Ag2SnTe2S (Cmc21) was studied in r2SCAN+rVV10, where its field gradient Vzz (Ag) equals 3.00 ×10²¹ V/m², its field gradient's asymmetry (Ag) equals 0.35, its field gradient Vzz (Sn) equals -14.5 ×10²¹ V/m², its field gradient's asymmetry (Sn) equals 0.46, its field gradient Vzz (Te) equals 50.1 ×10²¹ V/m² and its field gradient's asymmetry (Te) equals 0.02.

Within r2SCAN+rVV10, RbZnSbCl6 (P312, No. 149) is found to have a theoretical least direct gap of 3.74 eV and a theoretical band gap with spin-orbit coupling of 3.44 eV.